{"compound": "AsBe2P3Sn2", "space_group": "C2", "system": "(2 1 0) facet", "method": "r²SCAN+rVV10", "surface energy σ [J m⁻²]": 1.13}
{"compound": "Cu2GaY3", "space_group": "Cmcm", "system": "(0 1 0) facet", "method": "r²SCAN", "surface energy σ [J m⁻²]": 0.91}